First-principles data

* IrV<sub>2</sub>O<sub>7</sub> in Pa-3, cubic: HSE06+D3 largest site-resolved magnetic moment 0.47 μ_B, saturation magnetic polarisation J<sub>s</sub> 0.08 T, FM stabilisation energy against the most favourable competing order 3 meV per magnetic atom
* Ta<sub>2</sub>Mn<sub>3</sub>Co in P6<sub>3</sub>/mmc, hexagonal: r2SCAN largest site-resolved magnetic moment 2.58 μ_B, saturation magnetic polarisation J<sub>s</sub> 0.00 T, magnitude of the spin polarization at the Fermi level 0.00 %, FM stabilisation energy against the most favourable competing order -32 meV per magnetic atom
* MoMn<sub>2</sub>C in Pnma, orthorhombic: r2SCAN largest site-resolved magnetic moment 2.27 μ_B, saturation magnetic polarisation J<sub>s</sub> 0.00 T, magnitude of the spin polarization at the Fermi level 0.00 %, FM stabilisation energy against the most favourable competing order -84 meV per magnetic atom
* MgFeRuSi in F-43m, cubic: r2SCAN largest site-resolved magnetic moment 2.10 μ_B, saturation magnetic polarisation J<sub>s</sub> 0.00 T, magnitude of the spin polarization at the Fermi level 0.00 %, FM stabilisation energy against the most favourable competing order -52 meV per magnetic atom
* FeGeS<sub>2</sub> in P-1, triclinic: r2SCAN+rVV10 largest site-resolved magnetic moment 0.82 μ_B, saturation magnetic polarisation J<sub>s</sub> 0.01 T, magnitude of the spin polarization at the Fermi level 25 %, FM stabilisation energy against the most favourable competing order -19 meV per magnetic atom
* NiGaO<sub>3</sub> in Imma, orthorhombic: r2SCAN+U largest site-resolved magnetic moment 1.34 μ_B, saturation magnetic polarisation J<sub>s</sub> 0.23 T, magnitude of the spin polarization at the Fermi level 100 %, FM stabilisation energy against the most favourable competing order 5 meV per magnetic atom
* V<sub>2</sub>AlAs<sub>3</sub> in P6<sub>3</sub>/mcm, hexagonal: r2SCAN+rVV10 largest site-resolved magnetic moment 1.85 μ_B, saturation magnetic polarisation J<sub>s</sub> 0.00 T, magnitude of the spin polarization at the Fermi level 0.00 %, FM stabilisation energy against the most favourable competing order -98 meV per magnetic atom
* chromium monosulfide (CrS) in P2<sub>1</sub>/c, monoclinic: r2SCAN largest site-resolved magnetic moment 3.27 μ_B, saturation magnetic polarisation J<sub>s</sub> 0.00 T, FM stabilisation energy against the most favourable competing order -116 meV per magnetic atom [experiment: CrS (monoclinic, C2/c): ordered moment = 3.4 μB (for Cr, neutron diffraction)]
* Mn<sub>3</sub>MoN<sub>4</sub> in P4/mmm, tetragonal: r2SCAN largest site-resolved magnetic moment 3.19 μ_B, saturation magnetic polarisation J<sub>s</sub> 0.00 T, magnitude of the spin polarization at the Fermi level 0.00 %, FM stabilisation energy against the most favourable competing order -110 meV per magnetic atom
* TlFeTe2 in P2_1/c: HSE06 largest site-resolved magnetic moment 3.64 μ_B, saturation magnetic polarisation J<sub>s</sub> 0.00 T
* CuMoS2 in P2/c: r2SCAN+rVV10 largest site-resolved magnetic moment 1.09 μ_B, saturation magnetic polarisation J<sub>s</sub> 0.00 T, FM stabilisation energy against the most favourable competing order -113 meV per magnetic atom
* pseudolyonsite (copper(II) orthovanadate): r2SCAN+U largest site-resolved magnetic moment 0.71 μ_B, saturation magnetic polarisation J<sub>s</sub> 0.00 T, FM stabilisation energy against the most favourable competing order -8 meV per magnetic atom
* BiMnRhSe<sub>4</sub> in P2/c, monoclinic: r2SCAN+rVV10 largest site-resolved magnetic moment 4.28 μ_B, saturation magnetic polarisation J<sub>s</sub> 0.00 T, magnitude of the spin polarization at the Fermi level 0.00 %, FM stabilisation energy against the most favourable competing order -24 meV per magnetic atom
* La<sub>2</sub>Ni<sub>2</sub>Se<sub>5</sub> in Pnma, orthorhombic: r2SCAN+rVV10 largest site-resolved magnetic moment 1.24 μ_B, saturation magnetic polarisation J<sub>s</sub> 0.00 T, magnitude of the spin polarization at the Fermi level 0.00 %
* Y5C in C2/m: r2SCAN largest site-resolved magnetic moment 0.38 μ_B, saturation magnetic polarisation J<sub>s</sub> 0.00 T, magnitude of the spin polarization at the Fermi level 0.00 %, FM stabilisation energy against the most favourable competing order -21 meV per magnetic atom
* Al2NbVTe6 in P-1: r2SCAN+rVV10 largest site-resolved magnetic moment 2.14 μ_B, saturation magnetic polarisation J<sub>s</sub> 0.00 T, magnitude of the spin polarization at the Fermi level 0.00 %, FM stabilisation energy against the most favourable competing order -60 meV per magnetic atom
* FeBi in C2/m, monoclinic: r2SCAN+rVV10 largest site-resolved magnetic moment 2.98 μ_B, magnitude of the spin polarization at the Fermi level 47 %
* CoInIrS<sub>4</sub> in P2/c, monoclinic: r2SCAN+rVV10 largest site-resolved magnetic moment 2.15 μ_B, saturation magnetic polarisation J<sub>s</sub> 0.00 T, FM stabilisation energy against the most favourable competing order -97 meV per magnetic atom
* Na<sub>3</sub>RuO<sub>4</sub> in P2/c, monoclinic: r2SCAN largest site-resolved magnetic moment 1.45 μ_B, saturation magnetic polarisation J<sub>s</sub> 0.00 T, FM stabilisation energy against the most favourable competing order -64 meV per magnetic atom
* Y<sub>4</sub>AgGa<sub>3</sub> in Amm2, orthorhombic: r2SCAN largest site-resolved magnetic moment 0.10 μ_B, saturation magnetic polarisation J<sub>s</sub> 0.05 T, magnitude of the spin polarization at the Fermi level 18 %, FM stabilisation energy against the most favourable competing order 4 meV per magnetic atom
* Bi<sub>2</sub>MnSnS<sub>6</sub> in P2<sub>1</sub>/c, monoclinic: r2SCAN+rVV10 largest site-resolved magnetic moment 4.25 μ_B, saturation magnetic polarisation J<sub>s</sub> 0.00 T, FM stabilisation energy against the most favourable competing order -15 meV per magnetic atom
* CrZn<sub>3</sub>P<sub>4</sub> in R-3m, rhombohedral: r2SCAN+rVV10 largest site-resolved magnetic moment 3.18 μ_B, saturation magnetic polarisation J<sub>s</sub> 0.00 T, magnitude of the spin polarization at the Fermi level 0.00 %, FM stabilisation energy against the most favourable competing order -59 meV per magnetic atom
* MgFeGa in C2/m, monoclinic: r2SCAN (remark: the magnetic order is undecided) largest site-resolved magnetic moment 2.59 μ_B, saturation magnetic polarisation J<sub>s</sub> 0.00 T, magnitude of the spin polarization at the Fermi level 0.00 %, FM stabilisation energy against the most favourable competing order -3.2 meV per magnetic atom
* NbRuSe<sub>4</sub> in P2/m, monoclinic: r2SCAN+rVV10 (remark: the magnetic order is undecided) largest site-resolved magnetic moment 0.29 μ_B, saturation magnetic polarisation J<sub>s</sub> 0.00 T, magnitude of the spin polarization at the Fermi level 0.00 %, FM stabilisation energy against the most favourable competing order -3.9 meV per magnetic atom